Calculated properties

At the r²SCAN level, YGaO3 (R-3) shows a formation energy from the elements of -2.87 eV atom⁻¹.

At the HSE level, AgBiS (Pnma) shows a calculated minimum direct energy gap of 0.61 eV.

At the GGA-PBEsol level, Sc3RhSi3 (Pnma) shows a bulk elastic modulus of 129 GPa.

At the r2SCAN, with a whole hole level, NaNiIO6 (P312) (element: O, hole: whole) shows an energy of the first inflection in the oxygen K-edge XANES in the full core-hole (FCH) approximation of 529.4 eV, an energy of the first absorption maximum at the oxygen K edge in the full-core-hole (FCH) approximation of 529.8 eV, a X-ray absorption cross section at the first maximum of the oxygen K edge in the full-core-hole approximation of 0.893 Mb and an energy of the strongest O K-edge peak (full core hole) of 530.9 eV.

According to r²SCAN, Ba2AlGe2 (Ibam) has a lowest Grüneisen coefficient of Brillouin-zone-centre vibrations with frequencies exceeding 50 cm⁻¹ of 0.41, a Gruneisen parameter of the highest-frequency Gamma-point phonon of 0.83, a pressure coefficient dν/dP of the highest optical mode at Γ of 6.90 cm⁻¹ per GPa, an ω_max(Γ) without LO-TO splitting of 284 cm^-1, a pressure derivative of the highest Raman-active phonon frequency of 9.14 cm⁻¹ per GPa and a bulk modulus K under hydrostatic loading of 34 GPa.

At the r²SCAN level, cubic PbHfO3 (Pm-3m) shows a total magnetic moment per atom of 0.00 μB/atom.

According to r²SCAN, U2Ni3Si6 (Cmmm) has a second-largest principal plasma energy ħω_p as a fraction of the largest of 0.95, a solar absorptivity of a planar surface of 46 %, a daylight transmittance at a film thickness of 10 nm of 24 %, a localised surface plasmon Q factor (−ε_1/ε_2) for 633 nm light of 0.00, an optical reflectivity at a wavelength of 633 nm of 51 % and a ΔR between polarizations at 633 nm of 4 points.

According to Boltzmann equation in r2SCAN+rVV10, ZnGaAsS (R3m) has an off-diagonal fraction κ_OD/κ_L at 300 K (BTE, r2SCAN) of 1.00 %, a highest-to-lowest directional ratio of lattice thermal conductivity κ_l at 300 K obtained by solving the BTE with r2SCAN force constants of 1.05, a lowest principal lattice thermal conductivity at 300 K from the phonon Boltzmann equation with r2SCAN force constants of 21.67 W/m·K, a ⟨Γ/ω⟩ (phonon BTE, r2SCAN, 300 K) of 1.40 % and an average lattice thermal conductivity at 300 K (r2SCAN+rVV10) of 22.4 W/m·K.

At the r²SCAN level, Li3CaGa2 (Cmcm) shows a crystallographic density D_x of 2.83 g/cm^3, an energy above the convex hull of competing phases of 21 meV/atom, an E_coh per atom of 2.41 eV atom⁻¹ and a total DOS at the Fermi energy of 0.42 per eV per atom.

According to r2SCAN+rVV10 with the gap of HSE06, with independent particles, chalcopyrite AgGaTe2 has a n_max at 1550 nm of 3.12.

According to r2SCAN+rVV10, Li2ZnSnTe4 (I-42m) has a mean atomic volume of 30.6 Å3/atom.

At the HSE06 with spin-orbit coupling level, KAuO2 (Pmmm) shows a HSE06 band gap including spin–orbit coupling of 2.93 eV and a HSE06 topological band gap of 0.00 eV.

At the r²SCAN level, Ni5Ge (P4/mmm) (remark: the magnetic order is undecided) shows a site magnetic moment (max.) of 0.97 Bohr magnetons, a magnetization of 0.37 T, an absolute value of the spin polarization at E_F of 76 % and an energy change from FM to the most stable non-FM ordering of 2 meV per magnetic atom.

At the linear response in r2SCAN level, V-phase Sc2AlSi2 shows an electron-phonon coupling constant λ of 0.27.

According to r²SCAN, Ca3In2O6 (Pmc21) has a bulk elastic modulus of 125 GPa.

At the r²SCAN level, MnFeGa (P4/nmm) shows a G-modulus of 65 GPa and an elastic modulus of 166 GPa.